First-principles data

GGA-PBEsol gives the (110) surface of RuCo3Al4 [P4/mmm] (8.1 Å film) a mean density of states in a window of roughly ±0.2 eV centred on EF of 0.888 states/eV per atom.